Calculated properties

When In4SbBi3 (P-43m) is calculated with optB88-vdW, the softest optical mode frequency at q = 0 (negative if unstable) is 17.04 1/cm.
When Ac4AsPH4Br2 (C2/m) is calculated with r2SCAN meta-GGA, the electron effective mass is 0.38 m₀.
We ran DFT (PBEsol) on Ca4ZnO5 (I4, tetragonal) (remark: doubtful) and found that its mh* (harmonic average over directions) is 2.373 m₀.
We ran BEEF-vdW on In5Ge (Cmmm, orthorhombic) (lattice fixed to that of In5Sn) and found that its N(E) within ~0.2 eV of EF is 0.540 states/eV per atom.
We ran GW (G₀W₀@HSE06) on ordered In0.4Ga0.4Al0.2As (Imm2, orthorhombic) and found that its theoretical band gap is 1.35 eV.
When Ba2CaZn3O3S3 (R3) (-1.5% biaxial strain in the (0001) plane) is calculated with DFT (PBEsol), the strain energy per atom is 3.610 meV atom⁻¹ and the avg. in-plane stress (+ = tension) is -2.014 GPa.
When BaSrCdB2O6 (Cm, monoclinic) is calculated with DFT (PBEsol), the G_VRH is 37.63 GPa, the Young's modulus (Voigt–Reuss–Hill average) is 99.41 GPa, the ν (Hill average) is 0.321, the speed of sound (longitudinal, polycrystalline) is 5.159 km/s and the transverse wave speed cT in a polycrystalline solid is 2.650 km/s.
When hexagonal Mn3Ge (P6_3/mmc, hexagonal) (biaxial ε∥ = +2.4%, (11-20) plane) is calculated with DFT (PBEsol), the theoretical band gap is 0.00 eV. When unstrained Mn3Ge (phase not stated) is measured, the band gap is 0 eV (a metal, no gap).
We ran r2SCAN-L on Na2CdSiSe4 (I-4) and found that its V/N is 28.1 A^3/atom.
We ran DFT-LDA on CsKNaSb (P-3m1, trigonal) (-3% uniaxial strain parallel to [11-20]) and found that its V/N is 37.1 A^3/atom.
When Hf3TaCN3 (Immm, orthorhombic) is calculated with DFT (PBEsol), the resistivity ρ at 300 K is 16.4 μΩ cm.
When TiSi2S6 (P-31m, trigonal) is calculated with r2SCAN meta-GGA, the D_calc is 3.159 g/cm^3, the average nearest-neighbor distance is 2.309 Å, the a-axis lattice constant is 5.814 Å, the c is 5.323 Å and the average of the 3 shortest interatomic distances from the S site is 2.343 Å.
We ran HSE06+D3(BJ) on HfSe2 (R-3m) (at 0.5 GPa) and found that its theoretical band gap is 0.97 eV. Experiment gives HfSe2 (CdI2 type, P-3m1) at ambient pressure a band gap of 1.13 eV (indirect, optical absorption).
When SrHOBr (P6_3mc, hexagonal) is calculated with HLE16, the theoretical direct band gap is 6.583 eV.
We ran r2SCAN meta-GGA on AgGaSSe (I212121) and found that its a-axis lattice constant is 5.766 Å, its lattice parameter b is 5.986 Å, its c is 10.70 Å, its D_calc is 5.190 g/cm^3 and its average nearest-neighbor distance is 2.390 Å.
We ran SOGGA11-X on K6OTe2 (P-3m1) and found that its theoretical band gap is 4.11 eV.